Simulation summary

Al3Ti6C2N [Cm, #8] by PBEsol → density of electronic states g(E) within roughly 0.4 eV on either side of the Fermi level 0.443 states/eV per atom
CoMoVTi [Imm2, #44] by vdW-DF2 → density of electronic states g(E) within roughly 0.4 eV on either side of the Fermi level 0.961 states/eV per atom
VTa2C3 [P4/mmm, #123] by LDA → density of electronic states g(E) within roughly 0.4 eV on either side of the Fermi level 0.445 states/eV per atom
Co4Ag3Si4 [I-43m, #217] by MS2 → density of electronic states g(E) within roughly 0.4 eV on either side of the Fermi level 0.449 states/eV per atom
MoZr3S4Se2Te2 [P1, #1] by r²SCAN+D3(BJ) → density of electronic states g(E) within roughly 0.4 eV on either side of the Fermi level 0.305 states/eV per atom, spin polarization near EF 30.53 %, largest local magnetic moment (spin contribution) 1.222 Bohr magnetons, ΔE_mix vs. Cm Mo2S2SeTe and Cm Zr2S2SeTe 53.58 meV per atom
CuPtTe4 [P2/m, #10] by r²SCAN+D3(BJ)-ATM → density of electronic states g(E) within roughly 0.4 eV on either side of the Fermi level 0.484 states/eV per atom
AuAgMgCa [Cm, #8] by r²SCAN → density of electronic states g(E) within roughly 0.4 eV on either side of the Fermi level 0.436 states/eV per atom, highest Γ-point phonon frequency of the simulation cell 255.2 cm⁻¹, ΔE_mix vs. R-3m CaMgAu2 and R-3m CaMgAg2 -14.50 meV per atom
WC [P21/m] by r²SCAN-L → density of electronic states g(E) within roughly 0.4 eV on either side of the Fermi level 0.429 states/eV per atom
RuTaN2 [P321, #150] by HSE06 → density of electronic states g(E) within roughly 0.4 eV on either side of the Fermi level 0.305 states/eV per atom
Mo3TaS4Se2Te2 [P3m1, #156] by TASK → density of electronic states g(E) within roughly 0.4 eV on either side of the Fermi level 0.344 states/eV per atom
Cd2MgGe3As6 [C2, #5] by HSE06 → density of electronic states g(E) within roughly 0.4 eV on either side of the Fermi level 0.089 states/eV per atom
HfLu2C2 [Immm, #71] by rev-vdW-DF2 → density of electronic states g(E) within roughly 0.4 eV on either side of the Fermi level 0.424 states/eV per atom